Task: estimate the r2SCAN result for ZrMo3B2C2 [Amm2, #38].
Answer: NN B–B separation 1.88 angstrom, distance between the nearest molybdenum and carbon atoms 2.02 angstrom and distance between the nearest zirconium and carbon atoms 2.23 angstrom

Q: What does r2SCAN+rVV10 give for AgTeSe2 [Pmn21, #31]?
A: The plasma frequency is 2.70 eV, the √⟨v_F²⟩ is 5.32 ×10⁵ m/s, the ρ0λ product is 38.8 ×10⁻¹⁶ Ω m², the smallest principal plasma frequency is 0.97 eV, the plasma frequency along the direction where it is highest is 4.36 eV and the ρ × λ (best axis) is 15.5 ×10⁻¹⁶ Ω m².

Q: What does r2SCAN give for intermetallic NbAgIn2 [P4/mmm, #123]?
A: The unscreened Drude ħω_p is 4.12 eV, the minimum unscreened plasma energy over polarizations is 4.04 eV, the lowest-energy plasmon is 13.10 eV, the solar absorptivity of the opaque material is 52 %, the luminous transmittance T_lum for a 10 nm thin film is 26 % and the hyperbolic bandwidth is 0.00 eV.

Q: What does r2SCAN give for La5Cu2Ga3Al15 [I4mm]?
A: The unscreened Drude ħω_p is 2.53 eV, the minimum unscreened plasma energy over polarizations is 2.26 eV, the lowest-energy plasmon is 13.63 eV, the −ε1/ε2 at 633 nm is 0.22, the solar absorptivity of the opaque material is 37 % and the luminous transmittance T_lum for a 10 nm thin film is 19 %.